PET-MAD-S 1.6 (machine-learned potential) run on HfZr3Se12 in Cm (remark: doubtful: it includes the strain energy of another functional's geometry) finished: energy relative to the composition-weighted average of HfSe3 and ZrSe3 in their P21/m forms = -1.105 meV/atom